| Compound | Theory | Calculated gap between filled and empty levels [eV] |
|---|---|---|
| marcasite-type RuSb2 | r²SCAN | 0.165 |